First-principles data

LaRuSbO6 (P312), (11-20) surface, 10.5 Å film / HSE06 hybrid DFT (remark: doubtful: the cells may be in different spin or electronic states, so their differences needn't come from the stated change) / surface energy: 1.33 J/m2
PtPdTe4(110) slab (C2/m), 11.9 Å film / r2SCAN meta-GGA / surface energy: 0.67 J/m2
PbClBr(110) slab (Pnma), 3.9 Å film / SOGGA (remark: doubtful: it includes the strain energy of another functional's geometry) / surface energy: 0.17 J/m2
CaY8(110) slab (I4/mmm), 7.5 Å film / HSE06 hybrid DFT (remark: doubtful: it includes the strain energy of another functional's geometry) / surface energy: 1.03 J/m2
IrNi2Sb6(11-20) slab (P-31m), 13.3 Å film / MACE-MPA-0 (machine-learned potential) / surface energy: 0.81 J/m2
AuNiSb (F-43m), (110) surface, 6.4 Å film / MACE-MPA-0 (machine-learned potential) / surface energy: 0.70 J/m2
Y5PdAl4(110) slab (P4/mmm), 7.5 Å film / PET-MAD-S 1.6 (machine-learned potential) / surface energy: 1.19 J/m2
Au7In6Sb2(10-10) slab (P-3m1), 7.9 Å film / HSE06 hybrid DFT (remark: doubtful: it includes the strain energy of another functional's geometry) / surface energy: 0.44 J/m2
IrPTe (P213), (001) surface, 9.0 Å film / DFT-LDA (remark: doubtful: it includes the strain energy of another functional's geometry) / surface energy: 1.52 J/m2
IrPdCuGa(110) slab (F-43m), 10.6 Å film / PET-OMat-S (machine-learned potential) / surface energy: 1.54 J/m2
Au3Ag3Ga(0001) slab (P6_3/m), 11.8 Å film / GGA-PBEsol / surface energy: 0.95 J/m2
Mg2Si3O8(110) slab (C2/m), 14.2 Å film / r2SCAN meta-GGA / surface energy: 1.41 J/m2
V6Mo2Mn(010) slab (C2/m), 8.5 Å film / HSE06 hybrid DFT (remark: doubtful: it includes the strain energy of another functional's geometry) / surface energy: 2.90 J/m2
delafossite ScCuO2 (R-3m), (11-20) surface, 6.4 Å film / HSE06 hybrid DFT / surface energy: 1.04 J/m2
La3RhSe2(001) slab (I4/mmm), 8.9 Å film / GGA-PBEsol / surface energy: 0.45 J/m2
TiVO4(010) slab (P2_1/m), 7.3 Å film / HISS (remark: doubtful: it includes the strain energy of another functional's geometry) / surface energy: 0.62 J/m2